Calculated properties

Within r²SCAN, La$_3$Ir$_2$PdSn$_3$ (P$\bar{6}$2m, #189) is found to have a states at the Fermi level of 0.41 per eV per atom. TaO(PO$_4$) (Cc, #9) was studied in r²SCAN, where its mean Bader basin volume (Ta) equals 9.0 Å³, its mean Bader basin volume (P) equals 2.7 Å³ and its mean Bader basin volume (O) equals 15.5 Å³.